DFT results

Formula & Symmetry & System & Functional & Result \\
\hline
KLaRu2O6 (potassium lanthanum ruthenium oxide) & P4/mmm, no. 123 & under uniaxial strain of +2.4% in the [001] direction & DFT (PBE) & density of states within about 0.2 eV of the Fermi level 0.618 states/eV per atom; spin polarisation near the Fermi level 17.26 %; largest spin moment on one atom 0.863 μB; energy relative to the unstrained cell 1.688 meV/atom; uniaxial stress, positive in tension 1.795 GPa \\
HgGaO2 (mercury gallium oxide) & P4mm, no. 99 & - & DFT-LDA & density of states within about 0.2 eV of the Fermi level 0.372 states/eV per atom; mean Fermi velocity 4.201 10⁵ m/s \\
TaSiC2 & P3m1, no. 156 & - & DFT (PBE) & density of states within about 0.2 eV of the Fermi level 0.272 states/eV per atom \\
Co3Ag3Sn2 & P4mm & at 10 GPa & DFT (PBEsol) & density of states within about 0.2 eV of the Fermi level 0.708 states/eV per atom; spin polarisation near the Fermi level -22.94 %; largest spin moment on one atom 0.435 μB \\
MoMn intermetallic & Cmmm, no. 65 & under uniaxial strain of +0.5% in the [100] direction & DFT (PBEsol) & density of states within about 0.2 eV of the Fermi level 0.995 states/eV per atom; mean Fermi velocity 4.255 10⁵ m/s; spin polarisation near the Fermi level 38.68 %; largest spin moment on one atom 1.541 μB; energy relative to the unstrained cell 0.185 meV/atom; uniaxial stress, positive in tension 0.862 GPa \\
D023 zirconium trialuminide & - & - & DFT-LDA & density of states within about 0.2 eV of the Fermi level 0.263 states/eV per atom \\
Mo2WN3 (molybdenum tungsten nitride) & P-6m2, no. 187 & lattice fixed to that of Mo2CrN3 & r2SCAN meta-GGA & density of states within about 0.2 eV of the Fermi level 0.475 states/eV per atom \\
molybdenum & - & at 3 gigapascals & DFT (PBEsol) & density of states within about 0.2 eV of the Fermi level 0.614 states/eV per atom; mean Fermi velocity 8.092 10⁵ m/s \\
Er2CuAl3 intermetallic & R-3m, no. 166 & under uniaxial strain of +1.6% in the [0001] direction & DFT (PBEsol) & density of states within about 0.2 eV of the Fermi level 4.980 states/eV per atom; spin polarisation near the Fermi level -89.03 %; largest spin moment on one atom 2.458 μB \\
SnGe & I212121 & -2.4% biaxial strain in the (001) plane & DFT (PBEsol) & density of states within about 0.2 eV of the Fermi level 0.057 states/eV per atom; energy relative to the unstrained cell 9.531 meV/atom; mean in-plane stress, positive in tension -2.224 GPa \\
GaAl2NSb2 & P3m1, no. 156 & - & WC & density of states within about 0.2 eV of the Fermi level 0.207 states/eV per atom \\
ordered Hf0.2Zr0.4Ti0.4N & R3m, no. 160 & - & LAK & density of states within about 0.2 eV of the Fermi level 0.358 states/eV per atom \\
Pb2HgSn2Te5 & P4mm & - & DFT (PBEsol) & density of states within about 0.2 eV of the Fermi level 0.311 states/eV per atom \\
RhIrO4 (rhodium iridium oxide) & Cmmm, no. 65 & (100) biaxial strain, ε = +2% & PW91 & density of states within about 0.2 eV of the Fermi level 0.553 states/eV per atom; energy relative to the unstrained cell 15.52 meV/atom; mean in-plane stress, positive in tension 10.98 GPa \\
rock-salt indium monoarsenide & Fm-3m, no. 225 & - & DFT (PBEsol) & density of states within about 0.2 eV of the Fermi level 0.563 states/eV per atom; mean Fermi velocity 8.410 10⁵ m/s \\
BiVTe4 (bismuth vanadium telluride) & P-6m2, no. 187 & lattice fixed to that of BiTaTe4 & PBE+D3(BJ) & density of states within about 0.2 eV of the Fermi level 0.591 states/eV per atom; spin polarisation near the Fermi level -20.11 %; largest spin moment on one atom 0.932 μB \\